When InK$_{5}$Br$_{6}$ (C2/m) is calculated with r2SCAN+rVV10, the mean atomic volume is 35.1 Å3/atom.
When In$_{4}$CoY (Pmma) is calculated with r²SCAN, the mean atomic volume is 21.6 Å3/atom.
We ran r2SCAN+U on PuCrGa$_{2}$O$_{8}$ (Cmmm) and found that its mean atomic volume is 10.8 Å3/atom.
We ran r²SCAN on Pt$_{2}$PdCa (R$\bar{3}$m) and found that its mean atomic volume is 18.3 Å3/atom.
When Hf2MnGa3 (P63/mmc) is calculated with r²SCAN, the mean atomic volume is 16.5 Å3/atom.
When Ca$_{3}$BaF$_{8}$ (Pm$\bar{3}$m) is calculated with r²SCAN, the mean atomic volume is 15.0 Å3/atom.
When Au$_{3}$MoHf$_{4}$ (P4/mmm) is calculated with r²SCAN, the mean atomic volume is 19.1 Å3/atom.
When CaRuAl4 (Pmma) is calculated with r²SCAN, the mean atomic volume is 18.6 Å3/atom.
We ran r²SCAN on AgPdMg$_{2}$ (P4/mmm) and found that its mean atomic volume is 16.8 Å3/atom.
When CaLaN (P3m1) is calculated with r2SCAN+rVV10, the mean atomic volume is 24.2 Å3/atom.
When In$_{2}$Sr (P6$_{3}$/mmc) is calculated with r²SCAN, the mean atomic volume is 29.8 Å3/atom.
When LaCa$_{2}$Sb$_{2}$ (P$\bar{3}$m1) is calculated with r2SCAN+rVV10, the mean atomic volume is 34.0 Å3/atom.